Calculated properties

Formula & System & Method & Remark & Result \\
\hline
amorphous SiO₂ dried to 1.4 free OH per nm², with strained Si atoms exposed & reaction MoO2Cl2 → MoO2Cl2* (in which the surface's O-Si bond parts) at a full inhibitor layer of (dimethylamino)trimethylsilane (bound by SiMe3(NMe2) → SiC3H9* + C2H6N*; 0.7 per nm²), simulation cell cross-section 1.45 nm² & HSE06-D3(BJ)//r2SCAN+rVV10 & not checked against measurements; one patch of a glass that a learned potential made; the slab has a lower form & reaction energy (from the separated reactants to the adsorbed products) -1.73 eV \\
the reaction COOH* → CO* + OH* on Ru(0001) & - & r2SCAN+rVV10//rev-vdW-DF2 & not checked against measurements & reaction energy (each species adsorbed separately) -0.89 eV \\
breakdown of CH₂C(C)O already adsorbed on platinum (111) into CH₂CO* and adsorbed C & - & rev-vdW-DF2 & not checked against measurements & reaction energy (each species adsorbed separately) -0.34 eV \\
H/GaN(0001) & reaction H* + H* → H2(g) (recombinative desorption) at two neighbouring top atoms (In-H and Ga-H), H adatoms at 0.75 per surface atom, 1.05 nm² cell & r2SCAN+rVV10 & not checked against measurements & reaction energy (to the separated products) 1.60 eV; reaction energy (to the adsorbed products, before desorption) 1.39 eV; desorption energy of the gaseous product 0.21 eV \\
a-Si₃N₄ with an areal density of 4.3 per nm² for NH₂ and 4.3 per nm² for NH & reaction Si(nBu)(OH)3 → C4H11O3Si* + H* (by O-H scission, opening one of the surface's Si-N bonds; Si(nBu)(OH)3 = butyltrihydroxysilane), simulation cell cross-section 1.16 nm² & r2SCAN+rVV10 & not checked against measurements; its edge-sharing tetrahedra may be unusually reactive; one patch of a glass that a learned potential made; the slab has a lower form & reaction energy (from the separated reactants to the adsorbed products, with the surface annealed) -2.11 eV \\
SiBrCl₃* decomposition to SiBrCl₂* + Cl* on the Si termination of C49-TiSi₂(021) in the a < c < b cell setting & - & RPBE//rev-vdW-DF2 & not checked against measurements & reaction energy (each species adsorbed separately) -0.64 eV \\
H–N bond scission in adsorbed NH to give adatoms on Mo(110) precovered with NH at 7.1 nm⁻² & cell cross-section 1.12 nm^2 & rev-vdW-DF2 & not checked against measurements; the layer rearranges into a higher form than its reference, and a lower one may exist; the layer has a lower arrangement that the search missed; the search may have missed a lower arrangement of the layer & reaction energy (each species adsorbed separately) -0.33 eV \\
the reaction CH3CH2C* → CH3CHC* + H* on N/Ti-terminated TiN(100) & - & r2SCAN+rVV10//rev-vdW-DF2 & not checked against measurements & reaction energy (each species adsorbed separately) 0.51 eV \\
CCN* → CN* + C* on Ru/Si-terminated RuSi(110) (CsCl structure) & - & RPBE//rev-vdW-DF2 & not checked against measurements & reaction energy (each species adsorbed separately) 0.62 eV \\
the reaction CCH2CH2CCCHCHC* → CCH2CH2C* + CCHCHC* on Ir(111) & - & r2SCAN+rVV10//rev-vdW-DF2 & not checked against measurements & reaction energy (each species adsorbed separately) -0.51 eV \\
dissociation of adsorbed CNH into adsorbed CN and H on Rh(111) & - & rev-vdW-DF2 & not checked against measurements & reaction energy (each species adsorbed separately) 0.21 eV \\
elementary step cyclo[C(CH₂CH₃)(SiCl)CHCHCHCH]* → cyclo[C(CH₂CH₃)(Si)CHCHCHCH]* + Cl* over Si-terminated IrSi(011) (lattice parameters b < a < c) & - & rev-vdW-DF2 & not checked against measurements & reaction energy (each species adsorbed separately) 0.06 eV \\